Calculated properties

compound  system  functional  remark  result
amorphous silicon oxycarbide with 9% C and no H (modelled as Si42C10O64)  one H2O molecule, at one cell's bottleneck, in a ring of 7 Si and 7 O atoms, centred 2.28 Å from the nearest atom of the undisturbed glass, closest contact H to O 1.88 Å, at the transition state  r2SCAN+rVV10  the glass is a bond-switching model; for the intact gas, which may also react with the glass  harmonic wavenumber of the guest with the glass held still (highest mode) 3880 cm-1; harmonic wavenumber of the guest with the glass held still (2nd highest mode) 3780 cm-1; harmonic wavenumber of the guest with the glass held still (3rd highest mode) 1590 cm-1; harmonic wavenumber of the guest with the glass held still (4th highest mode) 500 cm-1; harmonic wavenumber of the guest with the glass held still (5th highest mode) 400 cm-1; harmonic wavenumber of the guest with the glass held still (6th highest mode) 370 cm-1
amorphous Si₃₆N₂₂C₂₈H₅₄ (SiCN:H, [H] = 39 at.%)  one NH3 molecule, transition-state geometry, bottleneck of one supercell, Si13C10N3 ring, centered 1.84 Å from the nearest atom of the pristine host, shortest guest–host distance 2.01 Å for H···H  r2SCAN+rVV10  the glass is a bond-switching model  harmonic wavenumber of the guest with the glass held still (7th highest mode) 400 cm-1; harmonic wavenumber of the guest with the glass held still (8th highest mode) 290 cm-1; harmonic wavenumber of the guest with the glass held still (9th highest mode) 220 cm-1; harmonic wavenumber of the guest with the glass held still (10th highest mode) 210 cm-1; harmonic wavenumber of the guest with the glass held still (11th highest mode) 160 cm-1
densified amorphous SiO2  one Xe atom, at one cell's bottleneck, in a ring of 9 Si and 9 O atoms, centred 1.64 Å from the nearest atom of the undisturbed glass, closest contact Xe to O 2.68 Å, at the transition state  r2SCAN+rVV10  the glass is a bond-switching model  harmonic wavenumber of the guest with the glass held still (highest mode) 190 cm-1; harmonic wavenumber of the guest with the glass held still (2nd highest mode) 100 cm-1
porous organosilicate glass (SiCOH) with a CH3:Si ratio of 2:3 (Si₂₇C₁₈O₄₅H₅₄ model)  one H2O molecule, at rest in the lowest-energy site of one cell, centered 2.34 Å from the nearest atom of the pristine glass, shortest contact H–O 1.99 Å  r2SCAN+rVV10  the glass is a bond-switching model  harmonic wavenumber of the guest with the glass held still (7th highest mode) 150 cm-1; harmonic wavenumber of the guest with the glass held still (8th highest mode) 110 cm-1; harmonic wavenumber of the guest with the glass held still (9th highest mode) 60 cm-1
amorphous SiBCN containing 8 atomic percent hydrogen (modeled as Si₂₈B₂₄N₅₄C₈H₁₀)  one NH3 molecule, at rest in the lowest-energy site of one cell, centered 1.83 Å from the nearest atom of the pristine glass, shortest contact N–Si 1.88 Å  r2SCAN+rVV10  the glass is a bond-switching model; bonds of the glass change; for the intact gas, which may also react with the glass; counted from a lower form of the glass  harmonic wavenumber of the guest with the glass held still (7th highest mode) 910 cm-1; harmonic wavenumber of the guest with the glass held still (8th highest mode) 800 cm-1; harmonic wavenumber of the guest with the glass held still (9th highest mode) 470 cm-1; harmonic wavenumber of the guest with the glass held still (10th highest mode) 380 cm-1; harmonic wavenumber of the guest with the glass held still (11th highest mode) 240 cm-1; harmonic wavenumber of the guest with the glass held still (12th highest mode) 170 cm-1
amorphous Si4O5N2  one CO2 molecule, at one cell's lowest site, centred 2.87 Å from the nearest atom of the undisturbed glass, closest contact C to O 2.86 Å, at rest  r2SCAN+rVV10  a learned potential made the glass; for the intact gas, which may also react with the glass  harmonic wavenumber of the guest with the glass held still (highest mode) 2400 cm-1; harmonic wavenumber of the guest with the glass held still (2nd highest mode) 1350 cm-1; harmonic wavenumber of the guest with the glass held still (3rd highest mode) 640 cm-1; harmonic wavenumber of the guest with the glass held still (4th highest mode) 630 cm-1; harmonic wavenumber of the guest with the glass held still (5th highest mode) 140 cm-1; harmonic wavenumber of the guest with the glass held still (6th highest mode) 110 cm-1
OSG (SiCOH) with one methyl group per three Si atoms (modeled as Si₃₀C₁₀O₅₅H₃₀)  one N2 molecule, at rest in the lowest-energy site of one cell, centered 2.64 Å from the nearest atom of the pristine glass, shortest contact N–H 2.83 Å  r2SCAN+rVV10  the glass is a bond-switching model  harmonic wavenumber of the guest with the glass held still (highest mode) 2490 cm-1; harmonic wavenumber of the guest with the glass held still (2nd highest mode) 100 cm-1; harmonic wavenumber of the guest with the glass held still (3rd highest mode) 80 cm-1; harmonic wavenumber of the guest with the glass held still (4th highest mode) 60 cm-1; harmonic wavenumber of the guest with the glass held still (5th highest mode) 50 cm-1; harmonic wavenumber of the guest with the glass held still (6th highest mode) 40 cm-1
hydrogenated a-SiC containing 42 atom % H (Si₄₀C₄₄H₆₀ supercell)  one Ne atom, at rest in the lowest-energy site of one cell, centered 2.13 Å from the nearest atom of the pristine glass, shortest contact Ne–H 2.15 Å  r2SCAN+rVV10  the glass is a bond-switching model  harmonic wavenumber of the guest with the glass held still (highest mode) 150 cm-1; harmonic wavenumber of the guest with the glass held still (2nd highest mode) 120 cm-1; harmonic wavenumber of the guest with the glass held still (3rd highest mode) 70 cm-1
fluorinated silicate glass (SiOF) containing 7 at.% F (Si₃₆F₈O₆₈ cell)  one Xe atom, single-cell bottleneck, center-to-nearest-atom distance 2.28 Å in the pristine glass, closest approach 3.02 Å between Xe and O, evaluated at the transition state  r2SCAN+rVV10  the glass is a bond-switching model  harmonic wavenumber of the guest with the glass held still (highest mode) 120 cm-1; harmonic wavenumber of the guest with the glass held still (2nd highest mode) 80 cm-1
amorphous SiOCN containing 11 atomic percent hydrogen (modeled as Si₄₀O₄₀N₁₈C₁₀H₁₄)  one CO molecule, at rest in the lowest-energy site of one cell, centered 3.15 Å from the nearest atom of the pristine glass, shortest contact O–H 2.95 Å  r2SCAN+rVV10  the glass is a bond-switching model; for the intact gas, which may also react with the glass  harmonic wavenumber of the guest with the glass held still (highest mode) 2180 cm-1; harmonic wavenumber of the guest with the glass held still (2nd highest mode) 120 cm-1; harmonic wavenumber of the guest with the glass held still (3rd highest mode) 100 cm-1; harmonic wavenumber of the guest with the glass held still (4th highest mode) 60 cm-1; harmonic wavenumber of the guest with the glass held still (5th highest mode) 40 cm-1; harmonic wavenumber of the guest with the glass held still (6th highest mode) 40 cm-1
Si₃₂P₄O₇₄ model of phosphosilicate glass with one phosphorus atom per eight silicon atoms  one H2O molecule, diffusion-path bottleneck for a single cell, surrounding ring of 7 Si, 2 P and 9 O, nearest atom of the undisturbed glass 2.13 Å from the centre, closest gas–glass pair H–O at 1.72 Å, evaluated at the transition state  r2SCAN+rVV10  the glass is a bond-switching model  harmonic wavenumber of the guest with the glass held still (7th highest mode) 240 cm-1; harmonic wavenumber of the guest with the glass held still (8th highest mode) 220 cm-1
hydrogenated amorphous silicon carbonitride (SiCN:H) with 21% H (modelled as Si46N32C26H28)  one Ar atom, at one cell's lowest site, centred 2.22 Å from the nearest atom of the undisturbed glass, closest contact Ar to H 2.26 Å, at rest  r2SCAN+rVV10  the glass is a bond-switching model  harmonic wavenumber of the guest with the glass held still (highest mode) 160 cm-1; harmonic wavenumber of the guest with the glass held still (2nd highest mode) 140 cm-1; harmonic wavenumber of the guest with the glass held still (3rd highest mode) 90 cm-1
OSG (SiCOH) with a Si-CH₂-Si to Si-O-Si ratio of 1:3 (Si₃₂C₁₆O₄₈H₃₂ cell)  one He atom, at the saddle point in the ring of 8 Si, 2 C and 6 O atoms forming one cell's bottleneck, centered 2.17 Å from the closest atom of the undeformed glass, with a closest contact of 2.20 Å between He and H  r2SCAN+rVV10  the glass is a bond-switching model  harmonic wavenumber of the guest with the glass held still (highest mode) 430 cm-1; harmonic wavenumber of the guest with the glass held still (2nd highest mode) 260 cm-1